Simulation summary

[DFT-r2SCAN] low-density a-InGaZnO₄ (ρ = 5.24 g/cm³), O atom (bonded to 1 In and 2 Ga; 3.64 Å from the defect) at interstitial H (charge -1; as a hydroxyl; nearest metals In at 2.4 Å, In at 2.5 Å, Zn at 2.6 Å, Zn at 2.8 Å and Ga at 3.1 Å) (remark: not checked against measurements; a learned potential made the glass; metals trap two of the electrons, and in HSE06 such forms are almost never as stable as charge +1; includes a lasting rearrangement of the glass; without the cell's charged background, about 0.2 eV higher per unit of positive charge; with the core hole its sign may differ): O 1s binding energy shift without final-state effects, relative to the O average in the defect-free film = -0.22 eV, initial-state contribution to the O 1s binding energy shift, referenced to the same atom with no defect present = -0.69 eV